formula & space group & functional & volumetric mass density [g cm⁻³] & decomposition energy (negative if stable) [meV atom⁻¹] & E_coh per atom [eV atom⁻¹] & expt. \\
\hline
N2O4 & P21/c & r2SCAN+rVV10 & 2.09 & -63 & 3.73 & N2O4 (solid, Im-3): density 1.979 g/cm³ (78 K) \\